## La2 Te1 (space group I4/mmm)
DFT (PBEsol) results
B$_{0}$: 61 GPa

## As3 Sb1 Te6 (space group R3m)
r2SCAN+rVV10 results
B$_{0}$: 33 GPa

## Mo7 Tc1 (space group Im-3m)
r2SCAN meta-GGA results
B$_{0}$: 278 GPa

## Cr4 Mn1 S8 Zn1 (space group F-43m)
r2SCAN meta-GGA results
B$_{0}$: 91 GPa

## O1 Ti3 Zn1 (space group Cmcm)
r2SCAN meta-GGA results
B$_{0}$: 159 GPa

## ordered ScSe$_{0.75}$S$_{0.25}$ (space group Cmmm)
DFT (PBEsol) results
B$_{0}$: 94 GPa

## Co2 Fe7 (space group P-3m1)
r2SCAN meta-GGA results
B$_{0}$: 195 GPa

## TiSnO4 (space group P-421m)
r2SCAN+U results
B$_{0}$: 220 GPa

## orthorhombic PdSe$_{2}$
r2SCAN+rVV10 results
B$_{0}$: 45 GPa

## Mg4CdSe5 (space group I-4)
r2SCAN meta-GGA results
B$_{0}$: 50 GPa

## C1 Sn1 Th3 (space group Cmcm)
r2SCAN meta-GGA results
B$_{0}$: 85 GPa

## Cu1 Lu1 O3 (space group Pnma)
r2SCAN+U+rVV10 results
B$_{0}$: 161 GPa

## Ruddlesden–Popper Sr$_{3}$Ru$_{2}$O$_{7}$ (space group I4/mmm)
r2SCAN meta-GGA results
B$_{0}$: 156 GPa

## Ca4 Mn1 O5 (space group C2/m)
r2SCAN meta-GGA results
B$_{0}$: 123 GPa

## Cu2SiTe3 (space group Cc)
r2SCAN+rVV10 results
B$_{0}$: 62 GPa

## Se4 Y3 (space group C2/m)
r2SCAN+rVV10 results
B$_{0}$: 66 GPa

## Al1 As2 Na3 (space group Ibam)
r2SCAN meta-GGA results
B$_{0}$: 25 GPa

## Tb6ErTe8 (space group Fm-3m)
r2SCAN meta-GGA results
B$_{0}$: 58 GPa

## N6 Ta3 Zr1 (space group P2$_{1}$/m)
r2SCAN meta-GGA results
B$_{0}$: 295 GPa

## N1 O2 Zr6 (space group Pnnm)
r2SCAN meta-GGA results
B$_{0}$: 168 GPa

## In1 Se6 Ti3 (space group Cm)
r2SCAN+rVV10 results
B$_{0}$: 30 GPa

## Ba1 Dy4 O8 Sr1 (space group Pmc2$_{1}$)
r2SCAN meta-GGA results
B$_{0}$: 126 GPa

## delafossite CuScO2 (space group R-3m)
DFT (PBEsol) results
B$_{0}$: 149 GPa

## perovskite CaHfO$_{3}$
r2SCAN meta-GGA results
B$_{0}$: 170 GPa